Computed values

According to transition-state theory on r2SCAN+rVV10, the reaction AlH3(NMe3) → AlH3* + NMe3* (AlH3(NMe3) = trihydrido(trimethylamine)aluminium) at a full inhibitor layer of butanethiol (bound by BuSH → C4H9S* + ½ H2; 6.1 per nm²), less one molecule per cell, on bare Cu(111) (1.48 nm² cell, gas at 10 Pa) (remark: not checked against measurements; a higher saddle may lie on the way; from a constrained structure, not a true saddle; the top may be a constrained point on the way into the layer; with estimated vibrations) has a log10 of the prefactor of the reaction from the adsorbed state in s⁻¹ at 250 °C of 12.1 and a log10 of the rate constant from the adsorbed state in s⁻¹ at 250 °C of 9.3.
According to transition-state theory on r2SCAN+rVV10, the reaction [C4H9S]* + InMe3 → Me* + [C4H9S]InMe2 (InMe3 = trimethylindium) at a full inhibitor layer of butanethiol (bound by BuSH + OH* → C4H9S* + H2O; 3.3 per nm²) on amorphous HfO2 with 6.7 OH per nm² (1.19 nm² cell, gas at 10 Pa) (remark: not checked against measurements; from a constrained structure, not a true saddle; one patch of a glass that a learned potential made; the products lie above the transition state; with estimated vibrations) has a log10 of the prefactor of the reaction from the adsorbed state in s⁻¹ at 250 °C of 13.2 and a log10 of the rate constant from the adsorbed state in s⁻¹ at 250 °C of 4.8.
According to transition-state theory on r2SCAN+rVV10, the reaction HfCp2Me2 → C12H15Hf* + H* (by C-H scission; HfCp2Me2 = bis(cyclopentadienyl)dimethylhafnium) at a full inhibitor layer of butanal (bound by butanal → C4H7O* + ½ H2; 3.8 per nm²) on clean Ru(0001) surface (1.57 nm² cell, gas at 10 Pa) (remark: not checked against measurements; the inhibitors move aside, over an unknown barrier; with estimated vibrations) has a log10 of the prefactor of the reaction from the adsorbed state in s⁻¹ at 250 °C of 10.6 and a log10 of the rate constant from the adsorbed state in s⁻¹ at 250 °C of -6.7.
At the transition-state theory on r2SCAN+rVV10 level, the reaction TaCl5 → TaCl4* + Cl* at a full inhibitor layer of aniline (bound by aniline → C6H6N* + ½ H2; 2.7 per nm²) on clean W(110) surface (1.48 nm² cell, gas at 10 Pa) (remark: not checked against measurements; an unconfirmed saddle; with estimated vibrations) shows a log10 of the prefactor of the reaction from the adsorbed state in s⁻¹ at 400 °C of 13.2 and a log10 of the rate constant from the adsorbed state in s⁻¹ at 400 °C of 12.1.
At the transition-state theory on r2SCAN+rVV10 level, the reaction [C5H14NSi]* + CoCp(CO)2 → C5H5* + [C5H14NSi]Co(CO)2* (CoCp(CO)2 = dicarbonyl(cyclopentadienyl)cobalt) at a full inhibitor layer of (dimethylamino)trimethylsilane (bound by SiMe3(NMe2) → SiC5H14N* + ½ H2; 2.0 per nm²) on bare Co(0001) (1.47 nm² cell, gas at 10 Pa) (remark: not checked against measurements; from a constrained structure, not a true saddle; with estimated vibrations) shows a log10 of the prefactor of the reaction from the adsorbed state in s⁻¹ at 250 °C of 13.1 and a log10 of the rate constant from the adsorbed state in s⁻¹ at 250 °C of -13.8.
According to transition-state theory on r2SCAN+rVV10, the reaction [C2H5S]* + Ru(EtCp)2 → EtCp* + [C2H5S]Ru(EtCp) (Ru(EtCp)2 = bis(ethylcyclopentadienyl)ruthenium) at a full inhibitor layer of diethyl disulfide (bound by Et2S2 → 2 C2H5S*; 2.8 per nm²) on clean TiN (100) facet (1.78 nm² cell, gas at 10 Pa) (remark: not checked against measurements; from a constrained structure, not a true saddle; its electronic state is in doubt; with estimated vibrations) has a log10 of the prefactor of the reaction from the adsorbed state in s⁻¹ at 250 °C of 13.5 and a log10 of the rate constant from the adsorbed state in s⁻¹ at 250 °C of -36.2.
According to transition-state theory on r2SCAN+rVV10, the reaction Ru(tmm)(CO)3 → Ru(tmm)(CO)2* + CO (Ru(tmm)(CO)3 = tricarbonyl(trimethylenemethane)ruthenium) at a full inhibitor layer of pyridine (bound by pyridine → pyridine*; 1.9 per nm²), less one molecule per cell, on disordered RuO2 layer on Ru(0001), with 3.8 OH per nm² (a model of ruthenium's native oxide) (1.57 nm² cell, gas at 10 Pa) (remark: not checked against measurements; from a constrained structure, not a true saddle; one patch of a glass that a learned potential made; the products lie above the transition state; with estimated vibrations) has a log10 of the prefactor of the reaction from the adsorbed state in s⁻¹ at 250 °C of 13.4 and a log10 γ (γ = reaction probability per collision) at 250 °C of -4.6.
According to transition-state theory on r2SCAN+rVV10, the reaction Hf(NMe2)4 → HfC6H18N3* + C2H6N* (Hf(NMe2)4 = tetrakis(dimethylamido)hafnium) at a full inhibitor layer of aniline (bound by aniline → C6H6N* + ½ H2; 3.9 per nm²) on Mo(110) with a (2×1) array of threefold-coordinated O adatoms at a coverage of 0.5 ML (1.82 nm² cell, gas at 10 Pa) (remark: not checked against measurements; from a constrained structure, not a true saddle; the inhibitors move aside, over an unknown barrier; with estimated vibrations) has a log10 of the prefactor of the reaction from the adsorbed state in s⁻¹ at 250 °C of 7.8 and a log10 of the rate constant from the adsorbed state in s⁻¹ at 250 °C of -33.0.